Calculated properties

C54 titanium disilicide by DFT-PBEsol → longest Si bond length in the first coordination shell 2.768 Å